First-principles data

NpCrAgO6 in P-31c was studied in HSE06, where its calculated energy band gap equals 0.00 eV.
Within r2SCAN, Mo14NbZr in Cmmm is found to have a Zr 4d orbital occupancy per atom of 3.1, a zirconium 4d band centre (filled states only, Fermi level at zero) of -2.28 eV, a Nb 4d orbital occupancy per atom of 4.1, a niobium 4d band centre (filled states only, Fermi level at zero) of -2.43 eV, a Mo 4d orbital occupancy per atom of 5.2 and a molybdenum 4d band centre (filled states only, Fermi level at zero) of -2.71 eV.
C10H7NS in P-1 was studied in r2SCAN+rVV10 shifted to the HSE06 gap, where its refractive index for 589 nm light polarised at an angle of 19° to the b-axis equals 1.56, its RI at 589 nm (24° from the c axis) equals 2.10 and its refractive index at 589 nm in a direction 18° from the a axis equals 2.14.
Ru-99 Moessbauer spectrometry of Pt4RuNi5 in P4/mmm was studied in r2SCAN, where its Ru Mössbauer isomer shift with respect to ruthenium metal equals -0.02 mm/s, its Ru quadrupole coupling constant equals 0.02 mm/s, its electric field gradient Vzz at Ru equals 0.26 ×10²¹ V/m² and its Ru quadrupolar asymmetry parameter ηQ equals 0.00.